First-principles data

compound, case, theory, remark, result
"interstitial O near the SiO₂/Si₀.₇₅Ge₀.₂₅(001) interface, with Si₀.₇₅Ge₀.₂₅ strained to match Si", "1.9 Å into the amorphous SiO2 from interface 1, bonded to 1 Ge + 2 Si at charge +1, bonded to 2 Si at charge -2, Fermi level at the VBM of Si0.75Ge0.25, against O2 molecules", DFT-r2SCAN, one site in one model; not checked against measurements, E_f (q = 0) -4.41 eV; E_f (q = -1) -2.66 eV
"H atom on ethylbenzene-precovered Mo(321), 1.8 PhEt per nm²", "1.67 nm² cell, PhEt: ethylbenzene", rev-vdW-DF2, this method missed its lab check on clean surfaces, E_f [reference species: H₂(g)] -0.74 eV
magnesium on the hafnium site near the interface of a-HfO₂ on a-SiO₂, "0.2 Å into amorphous SiO₂ from interface 2, site bonded to 7 O, EF at the VBM of amorphous HfO₂, vs hcp Mg and hcp Hf", DFT-r2SCAN, one site in one model; not checked against measurements, E_f (q = -1) 6.96 eV
an As vacancy near the interface of Al2O3 on Ga-terminated GaAs(001), "1.7 Å into the GaAs from interface 1, the upper cation-terminated (001) face of GaAs against Al2O3, at a site bonded to 4 Ga, Fermi level at the VBM of GaAs, against grey As", DFT-HSE06, one site in one model; the defect moves or rebonds away from this site; includes a wider rearrangement of the stack; a lower state of another sort isn't counted; not converged with the cell's size; not checked against measurements, E_f (q = +1) 2.20 eV
Zr(C₂H₄)Br₃ on Al-terminated D0₂₃-ZrAl₃(110), -, rev-vdW-DF2, this method missed its lab check, "E_f (vs. Zr(s), HBr(g), CH₄(g), H₂(g)) -4.99 eV"
H interstitial near the SiO₂–Si(111) interface, "d = 0.8 Å from interface 2 into the a-SiO₂, q = +1: bonded to 1 O, q = -1: bonded to 1 Si, Fermi level at the valence-band maximum of Si, relative to H₂ molecules", DFT-r2SCAN, one site in one model; its rebonding leaves an atom further out short of a bond; not checked against measurements, E_f (q = 0) 1.22 eV
Zr(CH3O)(MeCp) adsorbed on Si-terminated ZrSi2(021) (axes c < a < b), -, rev-vdW-DF2, this method missed its lab check, "E_f (vs. Zr(s), CH₄(g), H₂O(g), H₂(g)) 2.94 eV"
gallium on the aluminum site near the interface of a-Al₂O₃ on a-In₃GaZn₂O₈, "0.6 Å into the amorphous Al2O3 from interface 2, at a site bonded to 5 O, Fermi level at the VBM of amorphous In3GaZn2O8, against α-Ga and fcc Al", DFT-r2SCAN, one site in one model; not checked against measurements, E_f (q = 0) 2.90 eV
O interstitial in an amorphous Ga-Zn mixed oxide (Ga:Zn = 1:1 by moles of metal), "site that relaxes to a peroxide ion in charge state 0, with one O bonded to two Ga at 1.92 and 1.93 Å and the second O to two Zn at 2.04 and 2.13 Å, EF = E_CBM, μ referenced to ½O₂", HSE06 (relaxed in HSE06), "a learned potential made the glass; not checked against measurements, and a related check on crystals missed; one site in one model; may include the glass's own relaxation; includes a lasting rearrangement of the glass", E_f (q = -2) -1.89 eV
SiH3 adsorbed on Ni-terminated δ-Ni2Si(100) (axes b < a < c) precovered with 2.9 CH2CHCH2 per nm², 1.05 nm² cell, optB88-vdW//rev-vdW-DF2, "the same calculation in rev-vdW-DF2 missed its lab check on clean surfaces; the layer rearranges into a higher form than its reference, and a lower one may exist", energy of formation from SiH₄(g) and H₂(g) -1.02 eV; change in adsorption energy relative to the clean surface (positive = weaker binding) 0.62 eV
N adatom on the Rh(111) surface with an initial Cl areal density of 6.0 nm⁻², periodic surface cell of 1.01 square nanometres, rev-vdW-DF2, this method missed its lab check on clean surfaces, energy of formation from NH₃(g) and H₂(g) 0.95 eV; change in adsorption energy relative to the clean surface (positive = weaker binding) 0.60 eV
"CC(O)CHC(CF)O on η2-CuAl(001), Al/Cu termination, axes chosen so that b < c < a", -, r2SCAN+rVV10//rev-vdW-DF2, "the same calculation in rev-vdW-DF2 missed its lab check; the surface itself rearranges; some starts fell apart, so it may be short-lived", formation energy w.r.t. CH₄(g) + H₂O(g) + HF(g) + H₂(g) 7.82 eV
V_Ga near the interface of Al₂SiO₅ with the (0001) face of GaN, "1.5 Å into the GaN from interface 2, the N face, (000-1), of GaN against Al2SiO5, at a site bonded to 4 N, Fermi level at the VBM of GaN, against α-Ga", DFT-r2SCAN, one site in one model; not converged with the cell's size; not checked against measurements, E_f (q = -3) 11.76 eV
interstitial O near the interface of HfO2 on GaN(0001), "1.0 Å into the amorphous HfO2 from interface 1, the Ga face, (0001), of GaN against HfO2, bonded to 2 Ga + 1 N at charge +2, bonded to 1 Ga + 2 Hf at charge -2, Fermi level at the VBM of GaN, against O2 molecules", DFT-r2SCAN, one site in one model; includes a wider rearrangement of the stack; the defect moves or rebonds away from this site; not converged with the cell's size; not checked against measurements, E_f (q = -2) 1.29 eV
SiH₃SiH₂ adsorbed on Ru(0001) precovered with 3.1 Me-amd per nm², "1.59 nm² cell, Me-amd: N,N'-dimethylacetamidinate", r2SCAN+rVV10//rev-vdW-DF2, the same calculation in rev-vdW-DF2 missed its lab check on clean surfaces; an adsorbate has partly split, energy of formation from SiH₄(g) and H₂(g) -3.73 eV
CoCl adsorbed on a silicon-terminated CoSi₂(111) slab precovered with 9.0 chlorine atoms per nm², periodic surface cell of 1.12 square nanometres, optB88-vdW//rev-vdW-DF2, "the same calculation in rev-vdW-DF2 missed its lab check on clean surfaces; the surface itself rearranges; the layer rearranges into a higher form than its reference, and a lower one may exist; may include a further rebuilding of the surface", "formation energy relative to Co(s), HCl(g) and H₂(g) 0.61 eV; change in adsorption energy relative to the clean surface (positive = weaker binding) 1.79 eV"
CHCHCHCHC* on Al/Ru-terminated RuAl(110), -, optB88-vdW//rev-vdW-DF2, the same calculation in rev-vdW-DF2 missed its lab check, energy of formation from CH₄(g) and H₂(g) 4.67 eV
Hf(CH3O)(MeCp)2N adsorbed on Hf/N-terminated HfN(100), -, RPBE//rev-vdW-DF2, the same calculation in rev-vdW-DF2 missed its lab check, "ΔE_form, energy zero set by solid Hf and CH₄, H₂O, NH₃ and H₂ gases 12.31 eV"
"SiHI₂ adsorbed on the Br-precovered (6.5 nm⁻²), Si-terminated (112) surface of tetragonal MoSi₂", periodic surface cell of 1.24 square nanometres, optB88-vdW//rev-vdW-DF2, "the same calculation in rev-vdW-DF2 missed its lab check on clean surfaces; the surface itself rearranges; the layer rearranges into a higher form than its reference, and a lower one may exist; the layer has a lower arrangement that the search missed", "energy of formation from HI(g), SiH₄(g) and H₂(g) -1.68 eV"
an O vacancy near the interface of SiO2 on the polar faces of Al0.25Ga0.75N, "5.8 Å into the amorphous SiO2 from interface 2, the N face, (000-1), of Al0.25Ga0.75N against SiO2, at a site bonded to 2 Si, Fermi level at the VBM of Al0.25Ga0.75N, against O2 molecules", DFT-HSE06, one site in one model; not checked against measurements, E_f (q = 0) 5.25 eV
Cp adsorbed on Ir(211) precovered with 5.5 O per nm², periodic surface cell of 1.09 square nanometres, r2SCAN+rVV10//rev-vdW-DF2, the same calculation in rev-vdW-DF2 missed its lab check on clean surfaces, energy of formation from CH₄(g) and H₂(g) 4.73 eV; change in adsorption energy relative to the clean surface (positive = weaker binding) 1.19 eV
near-interfacial O_i defect in a SiO₂/Si₃N₄ stack, "1.4 Å into amorphous Si₃N₄ from interface 2, bonded to 2 Si at charge +2 and to 2 Si at charge -2, EF at the VBM of amorphous Si₃N₄, O₂ molecule reference", DFT-HSE06, one site in one model; includes a wider rearrangement of the stack; its depth differs with its charge; not checked against measurements, E_f (q = +1) -0.89 eV
interstitial H near the SiO₂/GaN(11̄00) interface, "3.3 Å into the amorphous SiO2 from interface 1, bonded to 1 O at charge +1, bonded to 1 Si at charge -1, Fermi level at the VBM of GaN, against H2 molecules", DFT-HSE06, one site in one model; its depth differs with its charge; not checked against measurements, E_f (q = +1) -2.31 eV
self-trapped holes (a peroxide at charge +2) in amorphous Ga-Zn oxide (Ga:Zn = 5:1), "within a few Å of an O atom contributing to the VBM, initially threefold coordinated by Ga (1.82, 1.86, 1.92 Å), electron chemical potential at the CBM, perfect film as reference", DD-PBE0, "a learned potential made the glass; not checked against measurements, and a related check on crystals missed; one site in one model", E_f (q = +2) 6.33 eV